| formula | symmetry | system | functional | remark | average DOS within approximately ±0.4 eV of the Fermi level [states/eV per atom] |
|---|---|---|---|---|---|
| CaCuBi | P6_3mc | tin substitutional on bismuth (Sn_{Bi}), 1 of 8 replaced | DFT (r2SCAN) | doubtful: it relaxed to a cell whose proportions differ from the given one's by over 8% | 0.186 |